With GGA-PBE, we obtain for SnSi$_{3}$ (No. 12) a mean atomic volume of 23.8 A^3/atom.